First-principles data

| crystal | space group | system | method | remark | result |
|---|---|---|---|---|---|
| Al1 Os1 | Pm-3m | Sb substituting for Os | optB86b-vdW on r2SCAN geometries | not checked against measurements | solution energy of Sb relative to bulk Sb and bulk Os 1.76 eV |
| Si2H6 on fluorinated TiO2(101) (anatase) carrying 5.2 terminal F and 5.2 bridging F per square nanometre | - | coverage 0.86 per nm², reacted: split into 2 × SiH3 (on F), 1 Si-Si bond opened | RPBE-D3//r2SCAN+rVV10 | not checked against measurements; electrons probably enter the slab's conduction band, so it's sensitive to the cell and method; other products may be lower | adsorption energy of the reacted state relative to the gas-phase molecule (negative if exothermic) -1.46 eV |
| aqueous cleavage of the Si-N bond of Si(SiH3)3-NHSiH3 (a cluster model of silicon-rich nitride) by water (helped by H3PO4) | - | 3 additional explicit water molecules, 1 M etchant, direct pathway without adduct formation | ωB97M-V/SMD//B3LYP-D4 | this method missed its lab check; ωB97M-V's Si-N barriers are far below those from measured etch rates | Gibbs energy of activation at 25 °C taken as the largest increase from the reactants or any preceding minimum 39.5 kJ mol⁻¹; log10(k_Eyring/s⁻¹) per bond at 25 °C with 1 mol/L etchant 5.9; per-bond log_10(k_TST/L mol⁻¹ s⁻¹) at 25 °C in the dilute limit 5.9 |
| In-Ga-Zn oxide (amorphous, 1:3:2 metal atomic ratio) | - | O atom (bonded to 1 In and 2 Ga; 3.64 Å from the defect) at interstitial H (charge +1; as a hydroxyl; nearest metals Ga at 2.3 Å, Ga at 2.4 Å, Zn at 2.5 Å, Zn at 2.9 Å and Ga at 3.1 Å) | r2SCAN | not checked against measurements; a learned potential made the glass; includes a lasting rearrangement of the glass; without the cell's charged background, about 0.2 eV higher per unit of positive charge; with the core hole its sign may differ | initial-state contribution to the O 1s binding energy shift from the average over O atoms in the defect-free film 0.04 eV; O 1s BE shift (initial state only, same atom, defective minus pristine) 0.04 eV |